Task: estimate the PBEsol+DMFT result for a neutral I antisite on the Ru site in hexagonal ruthenium(III) iodide [P6₃/mcm] (24-site supercell).
Answer: largest long-lived d-shell local moment in the paramagnetic state 0.280 μB and largest unscreened (instantaneous) d-shell local moment 1.401 μB

Q: What does PBEsol+DMFT give for Ru3OsTe4Se4 [C2/m]?
A: The largest long-lived d-shell local moment in the paramagnetic state is 0.030 μB and the largest unscreened (instantaneous) d-shell local moment is 1.362 μB.